Calculated properties

DFT-r2SCAN run on Cd4HgS3Te2 [Cm, monoclinic], bismuth at the tellurium position (next to 2 Cd and 2 Hg), 1 in 6 (remark: doubtful) finished: substitution energy = 1.58 eV
HSEsol run on Sc2AlNbO7 [Cm, monoclinic], (010) facet, 4.4 Å film finished: computed band gap = 5.08 eV